Computed values

With r²SCAN on r²SCAN+rVV10 geometries, we obtain for a surface C atom (bonded to 3 H, and to O of the adsorbate; 1.2 Å below the adsorbate-free surface's top heavy atom) beside reacted atomic O (turned into CH3O (with CH3 from the slab, on Si)) on a-SiO2 (4.1 Si-CH3/nm²) (coverage 0.69 × 10¹⁴ cm⁻²) (remark: one small patch, and a learned potential made the glass; other products may be lower) a ground-state partial charge on C from Bader analysis of 0.45 e and a final-state Bader charge of C, including the core-hole charge of -0.55 e. With r²SCAN on r²SCAN+rVV10 geometries, we obtain for a C atom (bonded to 3 H and C) of intact adsorbed RuCpEt(CO)2 on (0001) face of ruthenium with 25% of its hcp hollows filled by oxygen in a 2×2 superstructure (coverage 0.99 × 10¹⁴ cm⁻²) (remark: at best metastable, as a reacted form is lower; the hole is probably overscreened in this small cell) a final-state Bader charge of C, including the core-hole charge of -1.10 e and a core-hole-induced increase in the adsorbate's Bader electron count (overestimates CT) of 0.69.